At the ωB97X-D3(BJ) level, the insertion MoOCl3(g) + SiF2(g) → MoO(SiClF2)Cl2(g) shows a Hirshfeld charge on Mo in the product of 0.65 e and a Hirshfeld charge on Si in the product of 0.35 e.